DFT results

We ran MS0 on SnMg2Cs2Te4 (space group C2/m) and found that its E_f is -0.91 eV/atom. When ScLiSSe (space group P3m1) is calculated with WC, the E_f is -1.76 eV/atom. When chalcopyrite magnesium silicon phosphide (space group I-42d) is calculated with DFT-PBEsol, the E_f is -0.42 eV/atom. When ordered Sn0.5Si0.5O2 (space group I-4) is calculated with hybrid DFT (HSE06), the E_f is -2.17 eV/atom. We ran SOGGA on Sn4Ge7Si (space group P3m1) and found that its E_f is 0.09 eV/atom. We ran r2SCAN+D3(BJ) on Au2MgO4 (space group I41/a) (remark: doubtful: it includes the strain energy of another functional's geometry) and found that its E_f is -0.99 eV/atom. We ran HSE06+D3(BJ) on Ca2Sr2IBr7 (space group Cm) and found that its E_f is -2.45 eV/atom. We ran DFT (r2SCAN) on AlScMg2 (space group P4/mmm) and found that its E_f is -0.21 eV/atom.